According to PBEsol on HSE06 geometries, a Nb-on-Hf substitution adjacent to a Zr-on-Hf substitution (Nb_Hf–Zr_Hf) in m-HfO₂ (charge 0, spin 1/2, about C1 symmetry, nucleus: Hf with 7 O at 2.04 to 2.26 Å, 3.29 Å from the atom with the most spin) (remark: hardly checked against measurements for such a metal; the isotropic part lacks core polarization) has an isotropic component of the ¹⁷⁷Hf hyperfine tensor of 6.26 MHz and a dipolar ¹⁷⁷Hf hyperfine coupling constant T (A∥ = a_iso + 2T) of 0.30 MHz.